monoclinic Ti4AsSb2Bi (P2/m, monoclinic) by r2SCAN (remark: doubtful: it includes the strain energy of another functional's geometry) => E_form -0.45 eV per atom